* C15 NbCr2: N12-SX density of states within about 0.2 eV of the Fermi level 0.533 states/eV per atom
* Sr4ZnIn [P4/mmm]: r2SCAN density of states within about 0.2 eV of the Fermi level 0.786 states/eV per atom, Drude plasma energy (mean over directions) 3.396 eV, Drude plasma energy (in the basal plane) 3.461 eV, Drude plasma energy (along c) 3.261 eV, resistivity times mean free path, ρλ (mean over directions) 21.50 10⁻¹⁶ Ω m², resistivity times mean free path, ρλ (in the basal plane) 20.72 10⁻¹⁶ Ω m²
* EuCu2Sn2 [C2/m]: r2SCAN density of states within about 0.2 eV of the Fermi level 0.942 states/eV per atom, spin polarisation near the Fermi level 59.03 %, largest spin moment on one atom 6.836 μB
* Sc3SnO [Pm-3m]: LDA density of states within about 0.2 eV of the Fermi level 0.911 states/eV per atom, shear modulus (Hill average) 43.47 GPa, Young's modulus (Hill average) 116.2 GPa, elastic constant C11 161.5 GPa, elastic constant C12 96.32 GPa, elastic constant C44 52.69 GPa
* BaPdSiGe2 [I4mm]: PBEsol density of states within about 0.2 eV of the Fermi level 0.379 states/eV per atom, shear modulus (Hill average) 44.60 GPa, Young's modulus (Hill average) 113.7 GPa, elastic constant C11 135.8 GPa, elastic constant C12 55.09 GPa, elastic constant C13 60.72 GPa
* CaPtN [P4_2/mmc], (110) biaxial strain, ε∥ = +4.5%, ε⊥ = 0: HSE06 density of states within about 0.2 eV of the Fermi level 0.267 states/eV per atom, energy relative to the unstrained cell 44.18 meV/atom, mean in-plane stress, positive in tension 8.477 GPa
* TaW3 [Immm], +2% biaxial strain in the (001) plane: mBEEF density of states within about 0.2 eV of the Fermi level 0.367 states/eV per atom, mean Fermi velocity 8.007 10⁵ m/s, energy relative to the unstrained cell 18.15 meV/atom, mean in-plane stress, positive in tension 9.115 GPa
* AgIn2NiBiSb [C2], at p = 8 GPa: r2SCAN density of states within about 0.2 eV of the Fermi level 0.422 states/eV per atom
* Ga3AlN3Sb [Cm], (001) biaxial strain, ε = -2.4%: PBEsol density of states within about 0.2 eV of the Fermi level 0.069 states/eV per atom, energy relative to the unstrained cell 8.563 meV/atom, mean in-plane stress, positive in tension -4.012 GPa
* Mo2Cu [I4/mmm]: PBEsol density of states within about 0.2 eV of the Fermi level 1.071 states/eV per atom, mean Fermi velocity 2.636 10⁵ m/s, shear modulus (Hill average) 71.09 GPa, Young's modulus (Hill average) 193.3 GPa, elastic constant C11 319.7 GPa, elastic constant C12 213.6 GPa
* tantalum monophosphide [Pnma]: HISS density of states within about 0.2 eV of the Fermi level 0.258 states/eV per atom
* NbPdZn2 [P4/mmm]: rVV10 (remark: doubtful: it relaxed to a cell whose proportions differ from the given one's by over 8%) density of states within about 0.2 eV of the Fermi level 0.441 states/eV per atom, mean Fermi velocity 4.669 10⁵ m/s
* Zn3In [I4/mmm], at the lattice parameters of Pd3In: PBEsol density of states within about 0.2 eV of the Fermi level 0.282 states/eV per atom
* ScPtCd [I4mm]: r2SCAN density of states within about 0.2 eV of the Fermi level 0.287 states/eV per atom, mean Fermi velocity 6.046 10⁵ m/s, Drude plasma energy (mean over directions) 4.030 eV, Drude plasma energy (in the basal plane) 4.607 eV, Drude plasma energy (along c) 2.505 eV, resistivity times mean free path, ρλ (mean over directions) 19.86 10⁻¹⁶ Ω m²
* Mg2Cu3S4Te [R3m], uniaxially strained by +3% along [0001]: r²SCAN-L density of states within about 0.2 eV of the Fermi level 0.661 states/eV per atom
* CdI2-type titanium(IV) telluride: rVV10 density of states within about 0.2 eV of the Fermi level 0.522 states/eV per atom, mean Fermi velocity 3.736 10⁵ m/s
* IrZnGa [P-62m]: HSE06 density of states within about 0.2 eV of the Fermi level 0.307 states/eV per atom
* Ti2InP [P6_3/mmc]: PBEsol density of states within about 0.2 eV of the Fermi level 0.452 states/eV per atom
* Al5N2P2As [R3m]: HSE06 density of states within about 0.2 eV of the Fermi level 0.020 states/eV per atom
* Li5Cd4 [P-3m1], on the lattice of Li5In4: SCAN+rVV10 density of states within about 0.2 eV of the Fermi level 0.361 states/eV per atom
* Ge2S3 [R-3m]: r²SCAN+rVV10 density of states within about 0.2 eV of the Fermi level 0.296 states/eV per atom
* Zr2PdGa [P4/mmm]: rev-vdW-DF2 density of states within about 0.2 eV of the Fermi level 0.725 states/eV per atom
* ScZn2 [P-3m1]: LDA (VWN) density of states within about 0.2 eV of the Fermi level 0.589 states/eV per atom
* FeNiCu2 [I-4m2]: MS-B86bl density of states within about 0.2 eV of the Fermi level 0.707 states/eV per atom, mean Fermi velocity 3.066 10⁵ m/s, spin polarisation near the Fermi level -57.16 %, largest spin moment on one atom 3.031 μB
* HfNbCr4 [F-43m]: LDA density of states within about 0.2 eV of the Fermi level 0.646 states/eV per atom
* 3R-NbS2 [R3m], +1% biaxial strain in the (0001) plane: r²SCAN+D3(BJ) density of states within about 0.2 eV of the Fermi level 0.971 states/eV per atom, mean Fermi velocity 2.077 10⁵ m/s, energy relative to the unstrained cell 3.180 meV/atom, mean in-plane stress, positive in tension 2.468 GPa
* Ti3Te [P6_3/mmc]: r2SCAN density of states within about 0.2 eV of the Fermi level 1.202 states/eV per atom, energy relative to the Pm-3n structure 83.39 meV/atom
* Ce3AlN [Pm-3m]: PBEsol density of states within about 0.2 eV of the Fermi level 2.017 states/eV per atom, spin polarisation near the Fermi level 30.97 %, largest spin moment on one atom 0.440 μB
* TaNbRu4Pt2 [I4/mmm]: PBEsol density of states within about 0.2 eV of the Fermi level 0.807 states/eV per atom, shear modulus (Hill average) 175.7 GPa, Young's modulus (Hill average) 442.3 GPa, elastic constant C11 555.8 GPa, elastic constant C12 128.8 GPa, elastic constant C13 233.4 GPa
* MoNbS2Se2 [P-6m2], at the lattice parameters of MoVS2Se2: LDA density of states within about 0.2 eV of the Fermi level 0.565 states/eV per atom
* MoVS2Se2 [P3m1], at 4 GPa: optB86b-vdW density of states within about 0.2 eV of the Fermi level 0.355 states/eV per atom, spin polarisation near the Fermi level -34.42 %, largest spin moment on one atom 0.640 μB
* Y2CuTe [R3m]: LDA density of states within about 0.2 eV of the Fermi level 0.811 states/eV per atom, mean Fermi velocity 2.731 10⁵ m/s